Calculated properties

Compound, Symmetry, System, Functional, Remark, Result
VPt2Te6, -, sheet, PBE, -, density of states within about 0.2 eV of the Fermi level 0.463 states/eV per atom; spin polarisation near the Fermi level 64.16 %; largest spin moment on one atom 1.571 μB
ZrAl₂PbO₆, "P4/mmm, No. 123", -, PBEsol, -, formation energy -2.56 eV/atom
NbLi₄O₄, "I4/m, No. 87", +3% uniaxial strain along [100], PBEsol, doubtful, density of states within about 0.2 eV of the Fermi level 0.028 states/eV per atom
antiperovskite CdCNi₃, -, -, PBEsol, -, density of states within about 0.2 eV of the Fermi level 0.815 states/eV per atom
V₃PbGe₄, "Amm2, No. 38", -, AM05, -, calculated band gap 0.00 eV
MnP-type FeP, Pnma, +1.12% shear strain between [010] and [001], PBE, -, magnetic moment 0.00 μB/atom
SnTiBa₂O₆, "Pmm2, No. 25", "+1.5% biaxial strain in the (001) plane, other dimensions held", RPBE, -, calculated band gap 1.38 eV
FeSrSO₂, "P4/mmm, No. 123", -, r2SCAN, -, magnetic moment 0.75 μB/atom
Cd₃Te₃O₁₀, "P2₁, No. 4", -, MACE-MPA-0+D3(BJ) (machine-learned potential), -, formation energy -1.27 eV/atom
beta-Ge₃N₄, -, +2% biaxial strain in the (0001) plane, PBEsol, -, "energy relative to the unstrained cell 12.34 meV/atom; mean in-plane stress, positive in tension 7.796 GPa"
RuCo2PdSi8, P4/mmm, at 8 GPa, PBE, -, change in volume -4.593 %
1T-TaS2, P-3m1, -, r2SCAN+rVV10, -, density of states within about 0.2 eV of the Fermi level 0.449 states/eV per atom; mean Fermi velocity 5.795 10⁵ m/s